Calculations on the H-transfer step NH₃(ad) + hfac(ad) → NH₂(ad) + hfacH(ad) on the (100) facet of Ir (Hhfac: hexafluoroacetylacetone (enol), hfac: hexafluoroacetylacetonate) with rev-vdW-DF2 (remark: this method missed its lab check; a lower minimum lies just before the saddle) yield an activation barrier from the separately adsorbed reactants of 0.90 eV.
With r²SCAN with a full core hole, we obtain for an O atom (neighbours Ga at 1.84 Å (which has 4 O), In at 2.11 Å (6 O), In at 2.14 Å (5 O); 2.73 Å from the defect) at an O vacancy (charge 0; the missing O was bonded to 1 In and 2 Ga; nearest metals In at 1.7 Å, Ga at 1.8 Å, Ga at 2.6 Å, Ga at 3.1 Å and In at 3.8 Å) in amorphous In-Ga-Zn oxide (In:Ga:Zn = 3:2:1) (1 eV broadening, energy scale calibrated to ZnO's measured peak) (remark: such values missed their lab check; a learned potential made the glass) an onset of the O K-edge absorption (where the cross-section reaches 0.25 Mb) of 531.72 eV, a centroid of the O K-edge absorption (over 528 to 548 eV) of 538.47 eV, a peak energy of the O K-edge absorption (1st of 4 peaks) of 533.4 eV, a peak energy of the O K-edge absorption (2nd of 4 peaks) of 535.6 eV, a peak energy of the O K-edge absorption (3rd of 4 peaks) of 540.8 eV and a peak energy of the O K-edge absorption (4th of 4 peaks) of 543.2 eV.
Calculations on the (22-45) twin boundary of TaN with the WC structure with LDA + Landauer transport (remark: the same calculation in r2SCAN missed its lab check on pure metals' clean boundaries; a lower structure may exist; sensitive to the cell, as the crystal has few channels; its magnetic state is unsure) yield a specific resistance of one spin channel alone (spin up) of 119 fΩ m² and a specific resistance of one spin channel alone (spin down) of 119 fΩ m².
With HSE06 hybrid DFT, we obtain for a-In-Ta-O (In:Ta = 5:1) containing an H_i defect (site-averaged value) (remark: a learned potential made the glass; not checked against measurements) a lowest single-hop barrier (charge +1, the proton moves to another O) of 0.59 eV.
With r2SCAN meta-GGA, we obtain for Ru migration by the vacancy mechanism in Mo3Al (space group Pm-3n) (on Mo's site, paired with a vacancy of Mo) (remark: this method missed its lab check; an upper bound) an activation energy of diffusion at a fixed vacancy concentration of 3.05 eV.
With HSE06-D3(BJ) on r²SCAN+rVV10 geometries, we obtain for a parallel bilayer of MgBr2 on GaSe in AbbA AbC stacking (stacking order: bottom → top, anions: uppercase, in-plane lattices: strained to match) (remark: not checked against measurements; sensitive to the layer spacing, which this method didn't relax) an energy relative to AbbA BcA stacking of 80.01 meV per unit cell.
Calculations on the reaction NH3* → NH2* + H* on Rh(211) precovered with 1.7 hfac per nm² (1.78 nm² cell, hfac: hexafluoroacetylacetonate) with optB88-vdW//rev-vdW-DF2 (remark: the same calculation in rev-vdW-DF2 missed its lab check on clean surfaces' barriers; the layer has a lower arrangement that the search missed; the search may have missed a lower arrangement of the layer; any barrier to entering the layer is left out) yield an energy of the transition state relative to the gas-phase reactant of -0.45 eV.
Calculations on the gas-phase TaH₃(CH₃O)₂···AlH₃ adduct formed prior to ligand exchange to TaH₄(CH₃O) and AlH₂(CH₃O) (singlet spin state) with ωB97X-D3(BJ) yield an entropy at 298 K and 1 bar relative to the separated reactants of -165.8 J/(mol K), a Ta-Al distance (additional bond between the two reactants) of 2.80 Å, a Ta-Al Mayer bond order (additional bond between the two reactants) of 0.45, a H-Al distance (additional bond between the two reactants) of 1.69 Å, a H-Al Mayer bond order (additional bond between the two reactants) of 0.48 and a total Hirshfeld charge on the first reactant's atoms of 0.13 e.